| compound | case | theory | remark | result |
|---|---|---|---|---|
| α-cristobalite SiO2(101) with 4.9 single silanols per nm² | reaction O-H* + SiMe3(OMe) → O-SiMe2(OMe)* + CH4 (first ligand exchange), 1.63 nm² cell | HSE06-D3(BJ)//r2SCAN+rVV10 | not checked against measurements | adsorption energy prior to reaction, negative for binding -0.86 eV; energy of reaction between isolated reactants and isolated products -1.89 eV; reaction energy ΔE, separated reactants → adsorbed products (before desorption) -2.08 eV; product desorption energy 0.19 eV |
| (111) surface of silicon with one F atop every top-layer Si atom | etch step (*Si)3Si• + CH3F(g) → (*Si)3SiF + CH3(g) (the dangling bond taking F from CH3F), A = 1.15 nm² per surface cell | rev-vdW-DF2//r2SCAN+rVV10 | not checked against measurements | pre-reaction adsorption energy, negative for a bound state -0.26 eV; E_rxn, isolated reactants to isolated products -0.70 eV; reaction energy before product desorption, relative to the separated reactants -0.82 eV; E_des of the gaseous product 0.12 eV |